| compound | case | theory | remark | result |
|---|---|---|---|---|
| a Ga vacancy near the interface of Si3N4 on the polar faces of Al0.25Ga0.75N | 3.9 Å into the Al0.25Ga0.75N from interface 2, the N face, (000-1), of Al0.25Ga0.75N against Si3N4, at a site bonded to 4 N | r2SCAN | one site in one model; the defect moves or rebonds away from this site; the same calculation in HSE06 missed its lab check | transition level above valence band of Al0.25Ga0.75N (+3/+1) 0.16 eV |
| interstitial O near the SiO2/Al0.25Ga0.75N interfaces on both polar faces | 0.3 Å into the amorphous SiO2 from interface 2, the N face, (000-1), of Al0.25Ga0.75N against SiO2, bonded to 1 Ga + 1 O + 1 Si at charge +2, bonded to 1 Ga + 1 Si at charge -2 | HISS | one site in one model; a metastable level in HSE06; not converged with the cell's size; an unsure charge correction; its depth differs with its charge; the same calculation in HSE06 missed its lab check | transition level above valence band of Al0.25Ga0.75N (-1/-2) 1.43 eV |
| nitrogen vacancy near the Al2O3/Al0.25Ga0.75N(0001) interface | Al2O3/Al0.25Ga0.75N interface 1, gallium-polar (0001) orientation of the Al0.25Ga0.75N, 4.0 Å into the Al0.25Ga0.75N | HSE06 | one site in one model; a metastable level; this method missed its lab check | transition level above valence band of Al0.25Ga0.75N (+3/+2) 0.62 eV; transition level above valence band of Al0.25Ga0.75N (+2/+1) 0.60 eV |